Simulation summary

crystal, space group, case, functional, remark, result
Bi4Te3S3, "Pmn2_1, no. 31", -, rVV10, -, volume 33 Å³ per atom
Ga5NP4, "R3m, no. 160", -, r²SCAN, -, volume 18 Å³ per atom
RbNaMg2Bi2, "P4mm, no. 99", -, TPSS, -, volume 35 Å³ per atom
ZrAuGa, P63/mmc, -, r²SCAN, -, density of states within about 0.2 eV of the Fermi level 0.731 states/eV per atom; energy relative to the F-43m structure 19.91 meV/atom
FeSi2 (iron disilicide), "Fm-3m, no. 225", -, GGA-PBEsol, without LO-TO splitting, highest zone-center phonon frequency 327 cm⁻¹
SrCa3Te2S2, Cmmm, -, PET-MAD-S 1.6 (machine-learned potential), -, shear modulus (Hill average) 30.60 GPa; Young's modulus (Hill average) 74.94 GPa; highest zone-centre vibration of the computed cell 265.6 cm⁻¹; energy of mixing from SrCa3S4 and SrCa3Te4 in the Cmmm structure 93.17 meV/atom; Poisson's ratio (Hill average) 0.224; longitudinal speed of sound in a polycrystal 4.780 km/s
Ni3PtN, "Pm-3m, no. 221", -, r2SCAN+SOC, -, density of states within about 0.2 eV of the Fermi level 1.171 states/eV per atom
CdYAsSe, "R3m, no. 160", -, HISS+SOC, -, volume 31 Å³ per atom
Cu2SiSe3, Imm2, -, MS1, -, density of states within about 0.2 eV of the Fermi level 0.065 states/eV per atom
AuInGe2O6, R3, -, GGA-PBEsol, -, formation energy -1.1 eV per atom
Mg2SiGeAs4, "I-4, no. 82", -, PET-OMAD-S (machine-learned potential), -, bulk modulus 57 GPa
Na3AuO, "Pm-3m, no. 221", "(001) biaxial strain, ε = +3%", BEEF-vdW, -, "energy relative to the unstrained cell 6.444 meV/atom; mean in-plane stress, positive in tension 1.759 GPa"